Computed values

When the neutral Se_Te defect (site 3 of 3) in Cd6SSe2Te3 [P3m1] (36-atom supercell, referenced to the pure elements) is calculated with WC (remark: doubtful: it includes the strain energy of another functional's geometry), the formation energy is -0.42 eV.

When the neutral Se_Pb defect in PbCdSSe [R3m] (28-atom supercell, referenced to the pure elements) is calculated with PBEsol (remark: doubtful: it includes the strain energy of another functional's geometry), the formation energy is 1.65 eV.

We ran SCAN on the neutral Ti_Zr defect in HfZrTiN3 [Imm2] (30-atom supercell, referenced to the pure elements) (remark: doubtful: it includes the strain energy of another functional's geometry) and found that its formation energy is -0.02 eV.

We ran PET-OMat-S (machine-learned potential) on the neutral V_N defect (site 1 of 2) in Hf2NbN3 [Immm] (30-atom supercell, referenced to the pure elements) and found that its formation energy is 2.93 eV.

When the neutral Li_i defect in α-quartz SiO2 [P3_121] (Si-rich environment, 27 atoms per supercell) is calculated with PBE, the formation energy is 1.39 eV.

We ran PBE+D3(BJ) on the neutral S_Se defect in SnPtS2Se2 [P2/m] (24-atom supercell, referenced to the pure elements) and found that its formation energy is -0.15 eV.

We ran PW91 on the neutral V_Au defect in Ba2PtAuAs2 [P-6m2] (24-atom supercell, referenced to the pure elements) (remark: doubtful: it includes the strain energy of another functional's geometry) and found that its formation energy is 1.04 eV.

We ran MEAM (force field) on the neutral V_Pt defect in face-centered cubic Pt (27-atom supercell, referenced to the pure elements) and found that its formation energy is 1.54 eV. In the lab, Pt (Fm-3m) shows a vacancy formation energy of 1.4 eV (quenched-in resistivity).

When the neutral V_Sn defect in SnSi2Ge3 [P3m1] (24-atom supercell, referenced to the pure elements) is calculated with PBEsol, the formation energy is 1.81 eV.

We ran PBE on a neutral N vacancy (next to 1 Mg and 3 Ru) in MgRuN2 [R3m] (28-atom cell, from the pure elements) and found that its formation energy is 0.25 eV.

We ran PBEsol on the neutral V_I defect in La2Al2I [P6_3/mmc] (40-atom supercell, referenced to the pure elements) and found that its formation energy is 4.05 eV.

We ran PET-OMat-S (machine-learned potential) on the neutral Ta_i defect in TaRuSb [F-43m] (24-atom supercell, referenced to the pure elements) and found that its formation energy is 1.53 eV.

We ran MACE-MPA-0 (machine-learned potential) on the neutral V_O defect (site 1 of 3) in ZrTi3O8 [C222] (36-atom supercell, referenced to the pure elements) and found that its formation energy is 4.73 eV.

We ran WC on the neutral V_Co defect in TiCoSi [P31m] (27-atom supercell, referenced to the pure elements) (remark: doubtful: it includes the strain energy of another functional's geometry) and found that its formation energy is 2.68 eV.

When the neutral V_P defect in cristobalite-like BPO4 (30-atom supercell, referenced to the pure elements) is calculated with PBEsol (remark: doubtful), the formation energy is 16.39 eV.

When the neutral V_Se defect (site 4 of 5) in Hf3SSe5 [P3m1] (36-atom supercell, referenced to the pure elements) is calculated with PBE (remark: doubtful: it includes the strain energy of another functional's geometry), the formation energy is 3.63 eV.

When the neutral In_Cu defect in delafossite CuInO2 (28-atom supercell, referenced to the pure elements) is calculated with MACE-MPA-0 (machine-learned potential), the formation energy is 0.00 eV.

When the neutral Se_Pb defect (site 1 of 2) in Pb3Se2Te [Immm] (30-atom supercell, referenced to the pure elements) is calculated with PBEsol (remark: doubtful), the formation energy is 1.75 eV.

We ran PBE on the neutral V_W defect in C11b WSi2 (Si-rich environment, 27 atoms per supercell) (remark: doubtful: it includes the strain energy of another functional's geometry) and found that its formation energy is 2.21 eV.

When the neutral V_Te defect (site 2 of 3) in In4Te5S [Cm] (30-atom supercell, referenced to the pure elements) is calculated with r²SCAN+D4 (remark: doubtful: it includes the strain energy of another functional's geometry), the formation energy is 1.91 eV.

When a neutral Cu interstitial in WMo3SSe7 [P3m1] (36-atom cell, from the pure elements) is calculated with rev-vdW-DF2, the formation energy is 1.45 eV.

We ran PET-OMat-S (machine-learned potential) on a neutral Pb-on-Cd antisite in Na2CdPb [F-43m] (32-atom cell, from the pure elements) and found that its formation energy is -0.01 eV.

We ran PBE on a neutral H interstitial in ferroelectric LiNbO3 [R3c] (40-atom cell, from the pure elements) and found that its formation energy is 1.02 eV.

We ran LDA on the neutral Si_N defect in chalcopyrite MgSiN2 (32-atom supercell, referenced to the pure elements) (remark: doubtful: it includes the strain energy of another functional's geometry) and found that its formation energy is 8.19 eV.

We ran rSCAN on a neutral Nb vacancy in 2H-NbS2 [P63/mmc] (24-atom cell, Nb-rich) (remark: doubtful: it includes the strain energy of another functional's geometry) and found that its formation energy is 5.93 eV.

We ran r2SCAN on the neutral O_i defect in HfWC [P3m1] (27-atom supercell, referenced to the pure elements) and found that its formation energy is -2.61 eV.

When the neutral Ga_In defect in InGa3Te2Se2 [P3m1] (32-atom supercell, referenced to the pure elements) is calculated with PBE+D3 (remark: doubtful: it includes the strain energy of another functional's geometry), the formation energy is -0.31 eV.

When the neutral V_Te defect (next to 6 Ge) in ScGe2SbTe5 [P3m1] (36-atom supercell, referenced to the pure elements) is calculated with rev-vdW-DF2, the formation energy is 2.44 eV.

When the neutral Cu_i defect in Na4SnO4 [P-1] (36-atom supercell, referenced to the pure elements) is calculated with PBEsol, the formation energy is 2.45 eV.

We ran SCAN on the neutral V_Ga defect in GaAl2P3 [C222] (24-atom supercell, referenced to the pure elements) (remark: doubtful: it includes the strain energy of another functional's geometry) and found that its formation energy is 4.73 eV.

When the neutral O_i defect in Sc2TiSiO7 [Cm] (33-atom supercell, referenced to the pure elements) is calculated with LDA (remark: doubtful: it includes the strain energy of another functional's geometry), the formation energy is 0.35 eV.

When a neutral O vacancy (next to 6 Mg) in Mg2ZnO3 [P-3m1] (24-atom cell, from the pure elements) is calculated with WC (remark: doubtful: it includes the strain energy of another functional's geometry), the formation energy is 6.98 eV.